| Formula | Space group | Case | Functional | Remark | Result |
|---|---|---|---|---|---|
| YAl31Sb16P16 | C2 | - | HSEsol | - | mean atomic volume 24 Å³/atom |
| DyMg | Pm-3m | - | r²SCAN | 4f moments left out | magnetization M 0.0 μ_B/atom |
| FeIr4 intermetallic | I4/m, no. 87 | (120) face | r²SCAN | - | specific surface energy 2.9 J m-2 |
| Sr4Bi3 intermetallic | I-43d, no. 220 | (611) face | GGA-PBEsol | - | specific surface energy 0.6 J m-2 |